Computed values

[hybrid DFT (HSE06)] α-aluminum(III) oxide in R-3c, Hf(Al)–Hf(Al) complex, charge -1, spin 1/2, about Ci symmetry, nucleus: Al with 6 O at 1.85 to 1.99 Å, 3.57 Å from the atom with the most spin, mean of 2 alike: quadrupole coupling eQVzz/h of ²⁷Al = -4.13 MHz, field-gradient asymmetry η = 0.49, net spin on the atom (in its Voronoi cell) = 0.002 electrons, net s spin on the atom (in its PAW sphere) = 0.001 electrons, net p spin on the atom (in its PAW sphere) = 0.001 electrons
[r²SCAN on HSE06 geometries] aluminium nitride, C(N)–C(N) complex, charge +1, spin 1/2, about Cs symmetry, nucleus: Al with 4 N at 1.88 to 1.90 Å, 4.92 Å from the atom with the most spin, mean of 2 alike (remark: this charge is never the stable one): quadrupole coupling eQVzz/h of ²⁷Al = 1.68 MHz, net spin on the atom (in its Voronoi cell) = 0.003 electrons